loss of Br⁺ from gas-phase RuCl3Br⁺ leaving neutral RuCl3 / ωB97M-V//ωB97X-D3(BJ) (remark: not checked against measurements) / dissociation energy at 0 K: 3.88 eV
greenockite (cadmium(II) sulfide), N interstitial (N_{i}) / r²SCAN+rVV10 / Bader charge of the N atom (defect charge +1): -1.20 e / Bader charge of the N atom (defect charge 0): -1.17 e / Bader charge of the N atom (defect charge -1): -1.26 e